Simulation summary

According to r2SCAN, a two-dimensional structure of ZrPtS2Te2 has a density of states within about 0.2 eV of the Fermi level of 0.242 states/eV per atom.
According to PBE, FeNiP (space group Pm) (-2% biaxial strain in the (010) plane) (remark: doubtful) has a density of states within about 0.2 eV of the Fermi level of 0.393 states/eV per atom, a spin polarisation near the Fermi level of -50.22 % and an energy relative to the unstrained cell of 9.638 meV/atom.
According to r2SCAN+rVV10, monoclinic AuAgIn3 (space group C2) (remark: doubtful) has a density of states within about 0.2 eV of the Fermi level of 0.351 states/eV per atom.
At the WC level, monoclinic Ni3Au3Sn2 (space group Pm) shows a density of states within about 0.2 eV of the Fermi level of 0.515 states/eV per atom.
According to PBEsol, AuAg2 (space group I4/mmm) (on the lattice of AuCu2) has a density of states within about 0.2 eV of the Fermi level of 0.226 states/eV per atom and a mean Fermi velocity of 13.62 10⁵ m/s.
According to PBE+D3(BJ), monoclinic NbWS4 (space group Cm) (uniaxial [001] strain of +2.4%, laterally clamped) has a density of states within about 0.2 eV of the Fermi level of 0.441 states/eV per atom, an energy relative to the unstrained cell of 6.145 meV/atom and a uniaxial stress, positive in tension of 4.937 GPa.
According to PBE, orthorhombic BaCaNI (space group Pmm2) (pressure: 4 GPa) has a density of states within about 0.2 eV of the Fermi level of 0.073 states/eV per atom.
According to SCAN, MgCu2-type ThRu2 (+2% biaxial strain parallel to (001)) (remark: doubtful: the average over energy may be far from the value at the Fermi level itself, and can even change the other way) has a density of states within about 0.2 eV of the Fermi level of 1.117 states/eV per atom.
At the PBE level, orthorhombic Ni2CuSn (space group Amm2) shows a density of states within about 0.2 eV of the Fermi level of 0.613 states/eV per atom.
At the PBEsol level, orthorhombic HfZr2NbSi4 (space group Pmmm) shows a density of states within about 0.2 eV of the Fermi level of 0.502 states/eV per atom.
At the PBE+D3(BJ) level, tetragonal CuGaO2 (space group I4mm) (pressure: 8 GPa) (remark: doubtful: the average over energy may be far from the value at the Fermi level itself, and can even change the other way) shows a density of states within about 0.2 eV of the Fermi level of 0.298 states/eV per atom.
According to LDA, orthorhombic TaMoCo4Ni2 (space group Amm2) (-0.8% biaxial strain parallel to (010)) has a density of states within about 0.2 eV of the Fermi level of 0.855 states/eV per atom, a spin polarisation near the Fermi level of -20.25 %, a largest spin moment on one atom of 0.138 μB, an energy relative to the unstrained cell of 2.424 meV/atom and a mean in-plane stress, positive in tension of -4.251 GPa.
At the PBE level, rhombohedral Sb (space group R-3m) (+2% biaxial strain in the (0001) plane) (remark: doubtful) shows a density of states within about 0.2 eV of the Fermi level of 0.093 states/eV per atom.
At the PBE level, tetragonal BaLaMn2Sb4 (space group I4mm) (+1.2% biaxial strain parallel to (110)) shows a density of states within about 0.2 eV of the Fermi level of 0.557 states/eV per atom, a largest spin moment on one atom of 3.662 μB, an energy relative to the unstrained cell of 2.255 meV/atom and a mean in-plane stress, positive in tension of 1.071 GPa.
At the PBE level, rhombohedral Hf2ZrNb2N5 (space group R-3m) (-2% biaxial strain parallel to (0001)) shows a density of states within about 0.2 eV of the Fermi level of 0.345 states/eV per atom and a mean in-plane stress, positive in tension of -10.00 GPa.
At the PBEsol level, triclinic GeSi6C (space group P1) (constrained to the SnSi6C lattice) shows a density of states within about 0.2 eV of the Fermi level of 0.103 states/eV per atom.
At the PBE+D3(BJ) level, orthorhombic ScB3N4 (space group Pmm2) shows a density of states within about 0.2 eV of the Fermi level of 0.136 states/eV per atom.
According to PBE, cubic YHF (space group F-43m) (pressure: 12 GPa) has a density of states within about 0.2 eV of the Fermi level of 0.378 states/eV per atom and a mean Fermi velocity of 4.647 10⁵ m/s.
According to PBE, YHf2Nb (space group Pmm2) has a density of states within about 0.2 eV of the Fermi level of 1.025 states/eV per atom and a mean Fermi velocity of 2.647 10⁵ m/s.
At the rSCAN level, tetragonal In2S2Te (space group I4/mmm) shows a density of states within about 0.2 eV of the Fermi level of 0.817 states/eV per atom.
At the LDA level, hexagonal VHI (space group P63/mmc) (pressure: 4 GPa) shows a density of states within about 0.2 eV of the Fermi level of 1.111 states/eV per atom, a spin polarisation near the Fermi level of 99.98 % and a largest spin moment on one atom of 2.508 μB.
At the PBEsol level, HfN (space group P63/mmc) shows a density of states within about 0.2 eV of the Fermi level of 0.253 states/eV per atom, a shear modulus (Hill average) of 175.0 GPa, a Young's modulus (Hill average) of 436.1 GPa, an elastic constant C11 of 556.5 GPa, an elastic constant C12 of 156.3 GPa and an elastic constant C13 of 142.1 GPa. Experiment gives HfN (Fm-3m) a Young's modulus of 420 GPa (ceramic, 298 K, 5% porosity). Experiment gives HfN (rock salt, Fm-3m) a shear modulus of 174 GPa.
At the r2SCAN level, rhombohedral AuSbS2 (space group R3m) shows a density of states within about 0.2 eV of the Fermi level of 0.181 states/eV per atom and a mean Fermi velocity of 4.354 10⁵ m/s.
According to LDA, ZnHgS2 (space group R-3m) has a density of states within about 0.2 eV of the Fermi level of 0.303 states/eV per atom and a mean Fermi velocity of 4.490 10⁵ m/s.